First-principles data

[DFT-r2SCAN] ScZr4B4C3 in P3m1: net magnetic moment μ = 0.00 μB/atom
[rev-vdW-DF2] Bi2Ga2Te5 in P-3m1: net magnetic moment μ = 0.00 μB/atom